With derived from harmonic phonons (r²SCAN+U, with PBEsol+U's Born charges), we obtain for LiNi2O4 (Imma) a harmonic heat capacity per volume at 298 K by r2SCAN+U of 3.06 MJ/(m³·K). With derived from harmonic phonons (r²SCAN+U, with PBEsol+U's Born charges), we obtain for LiVO2 (I41/amd) a harmonic heat capacity per volume at 298 K by r2SCAN+U of 3.48 MJ/(m³·K). Calculations on Li4MoO5 (P-1, no. 2) with r²SCAN+U yield a harmonic heat capacity per volume at 298 K by r2SCAN+U of 3.49 MJ/(m³·K). Calculations on Li3Ni5FeO9 (C2/m, no. 12) with r²SCAN+U yield a harmonic heat capacity per volume at 298 K by r2SCAN+U of 3.73 MJ/(m³·K). Calculations on KCo4(PO4)3 (Pnnm, no. 58) with derived from harmonic phonons (r²SCAN+U, with PBEsol+U's Born charges) yield a harmonic heat capacity per volume at 298 K by r2SCAN+U of 2.33 MJ/(m³·K). With derived from harmonic phonons (r²SCAN+U, with PBEsol+U's Born charges), we obtain for Li3CoMnO5 (C2/m, no. 12) a harmonic heat capacity per volume at 298 K by r2SCAN+U of 3.61 MJ/(m³·K). With r²SCAN+U, we obtain for LuTiO3 perovskite a harmonic heat capacity per volume at 298 K by r2SCAN+U of 2.89 MJ/(m³·K). Calculations on Co3MnO4 (I4/mmm) with r²SCAN+U yield a harmonic heat capacity per volume at 298 K by r2SCAN+U of 3.49 MJ/(m³·K). With derived from harmonic phonons (r²SCAN+U, with PBEsol+U's Born charges), we obtain for lithium nickel oxide (C2/m, no. 12) a harmonic heat capacity per volume at 298 K by r2SCAN+U of 3.71 MJ/(m³·K). Calculations on Li6AlCrO4F4 (P2/m, no. 10) with derived from harmonic phonons (r²SCAN+U, with PBEsol+U's Born charges) yield a harmonic heat capacity per volume at 298 K by r2SCAN+U of 3.81 MJ/(m³·K). Calculations on CrF3 (R-3c) with derived from harmonic phonons (r²SCAN+U, with PBE+U's Born charges) yield a harmonic heat capacity per volume at 298 K by r2SCAN+U of 2.81 MJ/(m³·K). With derived from harmonic phonons (r²SCAN+U, with PBE+U's Born charges), we obtain for calcite-type iron borate a harmonic heat capacity per volume at 298 K by r2SCAN+U of 2.85 MJ/(m³·K). With derived from harmonic phonons (r²SCAN+U, with PBEsol+U's Born charges), we obtain for Li3NiMnO5 (P2/c, no. 13) a harmonic heat capacity per volume at 298 K by r2SCAN+U of 3.65 MJ/(m³·K). With derived from harmonic phonons (r²SCAN+U, with PBE+U's Born charges), we obtain for γ-lithium iron(III) oxide a harmonic heat capacity per volume at 298 K by r2SCAN+U of 3.55 MJ/(m³·K). With derived from harmonic phonons (r²SCAN+U, with PBEsol+U's Born charges), we obtain for FeF2 (Pbca) a harmonic heat capacity per volume at 298 K by r2SCAN+U of 3.24 MJ/(m³·K). With derived from harmonic phonons (r²SCAN+U, with PBEsol+U's Born charges), we obtain for spinel zinc ferrite (Fd-3m, no. 227) a harmonic heat capacity per volume at 298 K by r2SCAN+U of 2.98 MJ/(m³·K). With derived from harmonic phonons (r²SCAN+U, with PBE+U's Born charges), we obtain for nickel trifluoride (R-3, no. 148) a harmonic heat capacity per volume at 298 K by r2SCAN+U of 3.05 MJ/(m³·K). Calculations on LiNi2CrO4 (I4/mmm, no. 139) with derived from harmonic phonons (r²SCAN+U, with PBEsol+U's Born charges) yield a harmonic heat capacity per volume at 298 K by r2SCAN+U of 3.59 MJ/(m³·K). Calculations on Rb2LiFeF6 (Fm-3m, no. 225) with derived from harmonic phonons (r²SCAN+U, with PBE+U's Born charges) yield a harmonic heat capacity per volume at 298 K by r2SCAN+U of 2.66 MJ/(m³·K). With derived from harmonic phonons (r²SCAN+U, with PBEsol+U's Born charges), we obtain for Li2Ni2TiO5 (C2, no. 5) a harmonic heat capacity per volume at 298 K by r2SCAN+U of 3.59 MJ/(m³·K). With derived from harmonic phonons (r²SCAN+U, with PBEsol+U's Born charges), we obtain for Mn5(HPO4)2(PO4)2·4H2O (C2/c, no. 15) a harmonic heat capacity per volume at 298 K by r2SCAN+U of 2.45 MJ/(m³·K). Calculations on Li4Co3Ti2O9 (C2/m) with derived from harmonic phonons (r²SCAN+U, with PBEsol+U's Born charges) yield a harmonic heat capacity per volume at 298 K by r2SCAN+U of 3.57 MJ/(m³·K). With r²SCAN+U, we obtain for quadruple perovskite CaCu3Mn4O12 (Im-3, no. 204) a harmonic heat capacity per volume at 298 K by r2SCAN+U of 3.30 MJ/(m³·K). Calculations on Li2NiTiO4 (P2/c, no. 13) with derived from harmonic phonons (r²SCAN+U, with PBEsol+U's Born charges) yield a harmonic heat capacity per volume at 298 K by r2SCAN+U of 3.53 MJ/(m³·K). With derived from harmonic phonons (r²SCAN+U, with PBEsol+U's Born charges), we obtain for Li6NiCo2O6F3 (P-1, no. 2) a harmonic heat capacity per volume at 298 K by r2SCAN+U of 3.83 MJ/(m³·K). Calculations on ScWO4 (Cmmm, no. 65) with derived from harmonic phonons (r²SCAN+U, with PBEsol+U's Born charges) yield a harmonic heat capacity per volume at 298 K by r2SCAN+U of 2.65 MJ/(m³·K). Calculations on CaTi2O4-type magnesium chromite with derived from harmonic phonons (r²SCAN+U, with PBEsol+U's Born charges) yield a harmonic heat capacity per volume at 298 K by r2SCAN+U of 3.21 MJ/(m³·K). With r²SCAN+U, we obtain for Li4WO5 (Cc, no. 9) a harmonic heat capacity per volume at 298 K by r2SCAN+U of 3.47 MJ/(m³·K). Calculations on cobalt pyrovanadate (P2_1/c, no. 14) with derived from harmonic phonons (r²SCAN+U, with PBEsol+U's Born charges) yield a harmonic heat capacity per volume at 298 K by r2SCAN+U of 2.61 MJ/(m³·K).